Simulation summary

We ran GGA-PBEsol on the trigonal intermetallic Pt3NiAl5 (11-20) surface (P3m1, trigonal) (8.3 Å film) and found that its density of states within about 0.2 eV of the Fermi level is 0.537 states/eV per atom.
When tetragonal rubidium manganese selenide RbMnSe2 (I-4m2, tetragonal) is calculated with PBEsol+SOC, the density of states within about 0.2 eV of the Fermi level is 0.451 states/eV per atom, the largest spin moment on one atom is 3.671 μB and the largest orbital moment on one atom, in size is 0.032 μB.
When the hexagonal platinum arsenide PtAs (10-10) surface (P6_3/mmc, hexagonal) (13.4 Å film) is calculated with HSE06, the density of states within about 0.2 eV of the Fermi level is 0.400 states/eV per atom.
We ran HSE06 on the orthorhombic Ta2InSe2S2 (100) surface (Imm2, orthorhombic) (8.5 Å film) and found that its density of states within about 0.2 eV of the Fermi level is 0.259 states/eV per atom.
When the tetragonal intermetallic ScPd5Ag2 (100) surface (I4/mmm, tetragonal) (6.0 Å film) is calculated with r²SCAN+D3(BJ) (remark: doubtful), the density of states within about 0.2 eV of the Fermi level is 0.434 states/eV per atom.
We ran GGA-PBEsol on the (100) surface of V7Ru (I4/mmm) (10.5 Å film) and found that its density of states within about 0.2 eV of the Fermi level is 1.114 states/eV per atom.
When the tetragonal ordered Ta0.2Nb0.8Mn (101) surface (P4/mmm, tetragonal) (11.9 Å film) is calculated with HSE06, the density of states within about 0.2 eV of the Fermi level is 0.351 states/eV per atom.
We ran HSE06 on the orthorhombic intermetallic RuCo5Al6 (010) surface (Cmmm, orthorhombic) (12.1 Å film) and found that its density of states within about 0.2 eV of the Fermi level is 0.256 states/eV per atom.
We ran WC on the tetragonal intermetallic WRh2Cu (100) surface (I4/mmm, tetragonal) (9.6 Å film) and found that its density of states within about 0.2 eV of the Fermi level is 0.872 states/eV per atom.
When tetragonal aluminum tin sulfide AlSnS2 (I4/mcm, tetragonal) is calculated with optB86b-vdW, the density of states within about 0.2 eV of the Fermi level is 0.323 states/eV per atom.
We ran GGA-PBEsol on the orthorhombic Sn2SbSe4 (100) surface (Fdd2, orthorhombic) (3.5 Å film) and found that its density of states within about 0.2 eV of the Fermi level is 0.309 states/eV per atom.
We ran GGA-PBEsol on a (101)-oriented film of intermetallic NiAu2Zn3 (about 9 Å thick (on the ordered crystal's own axes), with Pd for the outermost Au) (remark: doubtful) and found that its density of states within about 0.2 eV of the Fermi level is 0.373 states/eV per atom.